{"formula": "tetragonal PbCd4Se5", "sg": "I4/mmm", "xc": "EV93", "density of states within about 0.2 eV of the Fermi energy [states/eV per atom]": 0.079}
{"formula": "cubic Mo3Sb7", "sg": "Im-3m", "case": "uniaxially strained by +2% along [001]", "xc": "r²SCAN", "cell volume per atom [Å3/atom]": 22.4}